DFT results

- initially bare Ag(111), after adsorbing 27.8 F per nm², reaction 1/2 F2(g) → F(surface), 0.86 nm² cell: rev-vdW-DF2//r²SCAN+rVV10 (remark: r2SCAN+rVV10 missed its lab check; a rebuilt layer, which a real surface needn't reach) ΔE_r averaged over coverage from 0 to this value -2.17 eV, ΔE_r averaged over the coverage interval starting at 20.9 nm⁻² and ending at this coverage -1.97 eV
- amorphous form of In2O3, O atom (bonded to 3 In; to 4 In without the defect; 2.54 Å from the defect) at an O vacancy (charge +2; the missing O was bonded to 3 In; nearest metals In at 2.2 Å, In at 2.4 Å, In at 2.6 Å, In at 3.0 Å and In at 3.4 Å): LAK on r²SCAN geometries (remark: such values missed their lab check; a learned potential made the glass) ¹⁷O quadrupole coupling C_Q (eQV_zz/h) 3.99 MHz
- α-alumina, Rh_{i}, charge 0, spin 1/2, about C1 symmetry, nucleus: O with 4 Al at 1.82 to 2.20 Å and 1 Rh at 2.10 Å, 2.1 Å from the atom with the most spin: r²SCAN on HSE06 geometries C_Q(¹⁷O) 1.40 MHz, net unpaired spin inside the atomic Voronoi polyhedron 0.065 electrons
- one In atom on free-standing single-layer 1H-MoS2 with 2 S vacancies at nearest separation across the two faces, at +4% (tensile) biaxial strain: HSE06+rVV10 on r²SCAN+rVV10 geometries (remark: the same calculation in r2SCAN+rVV10 missed its lab check) E_sheet + E_free atom − E_sheet+atom at the most stable site 3.12 eV, energy of the most strongly bound site measured from the adatom state on the pristine sheet -0.93 eV